Calculated properties

compound & space group & functional & energy relative to the composition-weighted average of Ag2Al3 and Pd2Al3 in their P-3m1 forms [meV/atom] \\
\hline
trigonal AgAl3Pd & P3m1 & PET-MAD-S 1.6 (machine-learned potential) & -31.41 \\